DFT results

Be8 Ni9 Tm2 (R-3m)
functional: DFT (PBE)
formation enthalpy: -0.3 eV per atom

F6 Ga1 Y1 (P-31c)
functional: DFT (PBE)
net magnetic moment μ: 0.0 μ_B/atom

Li1 Mg1 Pd1 Sb1 (F-43m)
functional: DFT (PBE)
net magnetic moment μ: 0.0 μ_B/atom

AgTaI6 (C2/c)
functional: r²SCAN+rVV10
mass per unit volume: 5.76 g/cm3
cohesive energy of the solid: 2.94 eV per atom

Mg1 Nb5 Zr4 (P4/mmm)
functional: r2SCAN meta-GGA
volume: 21 Å³ per atom

Na1 O5 P1 Tc1 (Pnma)
functional: r2SCAN meta-GGA
volume: 12 Å³ per atom

Ca2 Sb1 (I4/mmm)
functional: r²SCAN+rVV10
elastic shear modulus: 30 GPa
Young's modulus: 72 GPa

D022 NbAl3 (I4/mmm)
functional: DFT (PBE)
formation enthalpy: -0.4 eV per atom

H6 Ir1 La1 (R-3m)
functional: r2SCAN meta-GGA
mass per unit volume: 7.22 g/cm3
energy above the convex hull of competing phases: 102 meV atom⁻¹
cohesive energy of the solid: 3.64 eV per atom

Al9 Ru2 Sr1 (P6/mmm)
functional: r2SCAN meta-GGA
formation enthalpy: -0.5 eV per atom

Fe1 Li1 N2 Sr2 (P4_2/mnm)
functional: r2SCAN meta-GGA
net magnetic moment μ: 0.0 μ_B/atom

Lu1 N1 S2 Zr1 (P2_1/c), compare: mixture
functional: DFT (PBE)
bandgap (GGA-PBE): 1.67 eV

Ce1 Pt2 Si2 (P4/nmm)
functional: DFT (PBEsol)
formation enthalpy: -1.1 eV per atom

monoclinic Cu2SiS3
functional: r2SCAN meta-GGA
decomposition energy for release of solid S: 0.98 eV per S atom
weight loss as sulfur in the first decomposition step: 25.5 %

Ba1 Fe1 La1 O4 (I4mm)
functional: r²SCAN linear response
magnon bandwidth from linear-response theory: 88 meV
θCW (linear response): -707 K
spin-wave velocity vsw from linear-response theory: 37.5 km/s

TlAlTe2 (Pnma), no spin
functional: r2SCAN meta-GGA
mass per unit volume: 5.82 g/cm3
cohesive energy of the solid: 3.06 eV per atom